First-principles data

| Crystal | Space group | Case | Theory | Density of states within about 0.4 eV of the Fermi level [states/eV per atom] |
|---|---|---|---|---|
| ThTiB<sub>4</sub> | Cmmm, No. 65 | C-for-B substitution (site 2 of 3), x_C = 12.5% | TPSS | 0.264 |
| NbW<sub>3</sub>S<sub>8</sub> | Cm, No. 8 | - | r2SCAN+D3(BJ) | 0.283 |
| Ti<sub>8</sub>C<sub>5</sub> | R-3m, No. 166 | B-for-C substitution (site 2 of 3), 1/10 substitution | r2SCAN | 0.494 |
| α-Sn | Fd-3m, No. 227 | - | r2SCAN | 0.049 |